Simulation summary

| Compound | Symmetry | Theory | Bulk modulus B0 [GPa] | measured |
|---|---|---|---|---|
| BBa3O3P | P6_3/mmc | r2SCAN+rVV10 | 51 | - |
| orthorhombic barium fluoride | Pnma | r²SCAN | 61 | bulk modulus 79 GPa (PbCl2 type) |
| InRhSn | F-43m | r²SCAN | 114 | - |
| O4ScTl5 | C2/m | r2SCAN+rVV10 | 28 | - |
| CeOs2Si2 | I4/mmm | PBE | 164 | - |
| AgCeSi | P6_3mc | r²SCAN | 78 | - |
| KLaO2 | P6_3/mmc | r2SCAN+rVV10 | 73 | - |
| AlNO2Sn | Cc | PBE | 176 | - |